Q: What does r2SCAN give for CuGa2VN4 (space group #121)?
A: The net magnetic moment μ is 0.0 Bohr magnetons per atom.

Task: estimate the r2SCAN+rVV10 result for CuTiO2(TeO3) (space group P21/c).
Answer: maximum local magnetic moment 0.68 μ_B, saturation magnetization 0.00 T and magnetic energy difference ΔE = E_other − EFM (lowest-energy other order) -3 meV per magnetic atom

Task: estimate the r2SCAN result for PtThO (space group #129).
Answer: density 13.50 g/cm3, E_compound − E_competing phases 194 meV/atom and cohesive energy 7.39 eV atom⁻¹

Task: estimate the r2SCAN+rVV10 result for Te2S5 (space group #13).
Answer: density 3.59 g/cm3, E_compound − E_competing phases 60 meV/atom and cohesive energy 2.85 eV atom⁻¹

Task: estimate the r2SCAN result for Rb4NaGeO3(NH)(NH2) (space group #15).
Answer: ΔEf -1.1 eV atom⁻¹

Task: estimate the HSE06+D3 result for C2NF3 (space group Pnma).
Answer: net magnetic moment μ 0.0 Bohr magnetons per atom

Task: estimate the spin-polarised G0W0 from HSE06 (with PBEsol+U's spin-orbit coupling added) result for FeMo3O6 (space group #7) (start: HSE06).
Answer: HSE06+G0W0 band gap with spin-orbit coupling 1.57 eV, splitting between majority- and minority-spin CBMs (HSE06-based G0W0, SOC included) 1.07 eV and energy of the lowest unoccupied d state above the CBM (G0W0 on HSE06, with SOC) 0.00 eV

Task: estimate the r2SCAN+U result for Fe2MoO6 (space group #176).
Answer: G 30 GPa and Young's modulus of elasticity 80 GPa

Task: estimate the HSE06 result for Ba2NbMoO6 (space group #225).
Answer: maximum local magnetic moment 1.54 μ_B, saturation magnetization 0.00 T and magnetic energy difference ΔE = E_other − EFM (lowest-energy other order) -116 meV per magnetic atom

Task: estimate the r2SCAN result for Mg3Zn2O4 (space group #166) (spin polarisation off).
Answer: calculated Eg 0.0 eV

Q: What does r2SCAN give for Tl3Ba3HfIrTa4O18 (space group #164)?
A: The calculated Eg is 1.8 eV.

Q: What does r2SCAN+rVV10 give for Bi2SbSe5 (space group #13)?
A: The net magnetic moment μ is 0.0 Bohr magnetons per atom.

Task: estimate the r2SCAN result for the (110) TiAu4 surface (space group #87).
Answer: work function Φ 5.0 eV

Q: What does r2SCAN+rVV10 give for KTlBr4 (space group #19)?
A: The bulk modulus B0 is 14 GPa.

Task: estimate the r2SCAN result for Nd3Tb3CrBiTe (space group #174).
Answer: ΔEf -0.6 eV atom⁻¹

Q: What does r2SCAN+rVV10 give for ZrSnS4 (space group #194)?
A: The net magnetic moment μ is 0.0 Bohr magnetons per atom.

Task: estimate the r2SCAN+rVV10 result for the (11-20) CuPt-ordered InSb0.5As0.5 surface (space group #160).
Answer: surface energy σ 0.6 J/m²

Task: estimate the r2SCAN+rVV10 result for WNi3P4 (space group #14).
Answer: net magnetic moment μ 0.0 Bohr magnetons per atom

Task: estimate the r2SCAN result for VTlH (space group #129).
Answer: ΔEf -0.1 eV atom⁻¹

Task: estimate the r2SCAN result for LuMn2Al4 (space group #139).
Answer: density 5.75 g/cm3, E_compound − E_competing phases 73 meV/atom, cohesive energy 3.94 eV atom⁻¹ and D(EF) 0.47 per eV per atom

Q: What does the relaxation of a second structure type (r2SCAN) give for NaCaSb (space group #62)?
A: The ΔEg (DFT, original → ZrBeSi-type structure) is -1.25 eV and the volume change on transformation to the ZrBeSi-type structure is -10.3 %.

Q: What does r2SCAN give for MnFe2Pd (space group #123)?
A: The density is 8.41 g/cm3, the E_compound − E_competing phases is 127 meV/atom, the cohesive energy is 4.31 eV atom⁻¹ and the D(EF) is 0.34 per eV per atom.

Q: What does r2SCAN give for Nb3V2Ge (space group #227)?
A: The ΔEf is -0.2 eV atom⁻¹.

Task: estimate the r2SCAN+rVV10 result for NiHfTe4 (space group Pmn21).
Answer: net magnetic moment μ 0.0 Bohr magnetons per atom